First-principles data

Co2MoTi [Cmmm, no. 65] by r²SCAN -> electronic density of states near the Fermi level (within about 0.2 eV) 0.995 states/eV per atom, avg. Fermi velocity v_F 3.567 10⁵ m/s, Drude plasma energy ħω_p averaged over directions 5.609 eV, direction-averaged ρλ 6.444 10⁻¹⁶ Ω m²
Hg5Mg2S7 [R3m, no. 160] by PET-OMAD-S (machine-learned potential) -> volume per atom 24 Å3/atom
NbTa3W4 [P4/mmm, no. 123] by optB88-vdW (remark: doubtful: it includes the strain energy of another functional's geometry) -> E_f -0.1 eV atom⁻¹
CaLaAuGa [F-43m] by HSEsol -> min. optical phonon freq. at Γ (imag. as negative) 59.82 cm⁻¹